{"compound": "HfSnCl8", "space_group": "P2, #3", "system": "-4.5% strain applied along the [100] axis", "method": "PBE", "remark": "doubtful", "hole effective mass mh* harmonically averaged over directions [m₀]": 2.035}